RPBE//rev-vdW-DF2 run on CH3 adsorbed on Rh(111) precovered with 7.9 CH3 per nm², 1.01 nm² cell (remark: the same calculation in rev-vdW-DF2 missed its lab check on clean surfaces; the layer rearranges into a higher form than its reference, and a lower one may exist; the search may have missed a lower arrangement of the layer) finished: ΔE_ads (negative for stable adsorption) = -0.41 eV, change in adsorption energy relative to the clean surface (positive = weaker binding) = 1.00 eV
r2SCAN+rVV10 run on unpassivated NiAl(110) surface, etch step XeF2(g) → F (on 1 Al) + XeF (on 1 Ni) (XeF2 breaking its Xe-F bond), simulation cell with a 0.92 nm² cross-section parallel to the surface (remark: not checked against measurements) finished: reaction energy relative to the separated reactants = -2.73 eV